Computed values

* methylated amorphous SiO2 (a model of SiOCH), with 2.8 Si-CH3 and 1.4 OH per nm², carrying the product of O-H* + Ru(EtCp)2 → O-Ru(EtCp)* + EtCpH, reaction Ru(EtCp)* + H2 → RuH* + EtCpH, 1.45 nm² cell, gas at 10 Pa: transition-state theory on r2SCAN+rVV10 (remark: not checked against measurements; one patch of a glass that a learned potential made; the precursor's own reaction is doubtful; the slab may have a lower form) Ea,des of the gaseous product at 250 °C (Arrhenius) 1.81 eV, log10 of the pre-exponential factor for product desorption in s⁻¹ at 250 °C 19.1, lg(k_des/s⁻¹) for gaseous product desorption, T = 250 °C 1.6
* a-Ta₂O₅ with a surface OH coverage of 4.7 per nm², reaction O-H* + Hf(OtBu)4 → O-Hf(OtBu)3* + tBuOH (Hf(OtBu)4 = tetrakis(tert-butoxo)hafnium), 1.27 nm² cell, gas at 10 Pa: transition-state theory on ωB97M-V//r2SCAN+rVV10 (remark: not checked against measurements; one patch of a glass that a learned potential made; the slab has a lower form) Ea,des of the gaseous product at 250 °C (Arrhenius) 1.00 eV, lg(k_des/s⁻¹) for gaseous product desorption, T = 250 °C 9.5
* β-Si₃N₄(0001) with 6.0 OH/nm² and 6.0 NH/nm², reaction O-H* + SiMe3(NMe2) → O-SiMe3* + HNMe2 (SiMe3(NMe2) = (dimethylamino)trimethylsilane), 1.50 nm² cell, gas at 10 Pa: transition-state theory on ωB97M-V//r2SCAN+rVV10 (remark: not checked against measurements; the slab has a lower form) Ea,des of the gaseous product at 250 °C (Arrhenius) 0.41 eV, lg(k_des/s⁻¹) for gaseous product desorption, T = 250 °C 12.4
* a-Al₂O₃ with a surface OH coverage of 7.2 per nm², reaction Mo(cht)(CO)3 → Mo(cht)(CO)2* + CO (Mo(cht)(CO)3 = tricarbonyl(cycloheptatriene)molybdenum), 1.11 nm² cell, gas at 10 Pa: transition-state theory on r2SCAN+rVV10 (remark: not checked against measurements; one patch of a glass that a learned potential made; the slab has a lower form) Ea,des of the gaseous product at 250 °C (Arrhenius) 0.20 eV, log10 of the pre-exponential factor for product desorption in s⁻¹ at 250 °C 14.4, lg(k_des/s⁻¹) for gaseous product desorption, T = 250 °C 12.4
* a-HfO₂ with a surface OH coverage of 6.7 per nm², reaction O-H* + APTES → O-Si(OEt)2(C3H8N)* + EtOH (APTES = (3-aminopropyl)triethoxysilane), 1.19 nm² cell, gas at 10 Pa: transition-state theory on ωB97M-V//r2SCAN+rVV10 (remark: not checked against measurements; one patch of a glass that a learned potential made; with estimated vibrations) Ea,des of the gaseous product at 250 °C (Arrhenius) 0.63 eV, lg(k_des/s⁻¹) for gaseous product desorption, T = 250 °C 10.2
* a-TiO₂ with a surface OH coverage of 4.1 per nm², reaction O-H* + Ru(EtCp)2 → O-Ru(EtCp)* + EtCpH (Ru(EtCp)2 = bis(ethylcyclopentadienyl)ruthenium) at a full inhibitor layer of acetic acid (bound by AcOH + OH* → C2H3O2* + H2O; 4.1 per nm²), less one molecule per cell,, 1.46 nm² cell, gas at 10 Pa: transition-state theory on rev-vdW-DF2//r2SCAN+rVV10 (remark: not checked against measurements; one patch of a glass that a learned potential made; the separated products may be too high; with estimated vibrations) Ea,des of the gaseous product at 250 °C (Arrhenius) 1.83 eV, lg(k_des/s⁻¹) for gaseous product desorption, T = 250 °C 0.7
* clean tungsten (110) surface, reaction [C4H10O3P]H* + Hf(OtBu)4 → [C4H10O3P]Hf(OtBu)3* + tBuOH (Hf(OtBu)4 = tetrakis(tert-butoxo)hafnium) at a full inhibitor layer of butylphosphonic acid (bound by BuPO3H2 → PC4H10O3* + ½ H2; 5.4 per nm²), less one molecule per cell,, 1.48 nm² cell, gas at 10 Pa: transition-state theory on rev-vdW-DF2//r2SCAN+rVV10 (remark: not checked against measurements; a product has no bond to the surface, and might desorb; the reference layer relaxed to a lower form; with estimated vibrations) Ea,des of the gaseous product at 250 °C (Arrhenius) 0.80 eV, lg(k_des/s⁻¹) for gaseous product desorption, T = 250 °C 8.7
* pristine (100) surface of TiN, reaction [C5H7O2]* + Mo(C6H6)2 → [C5H7O2]Mo(C6H6)* + C6H6 at a full inhibitor layer of acetylacetone (enol) (bound by Hacac → C5H7O2* + ½ H2; 3.4 per nm²), 1.78 nm² cell, gas at 10 Pa: transition-state theory on r2SCAN+rVV10 (remark: not checked against measurements; with estimated vibrations) Ea,des of the gaseous product at 250 °C (Arrhenius) 0.37 eV, log10 of the pre-exponential factor for product desorption in s⁻¹ at 250 °C 15.9, lg(k_des/s⁻¹) for gaseous product desorption, T = 250 °C 12.3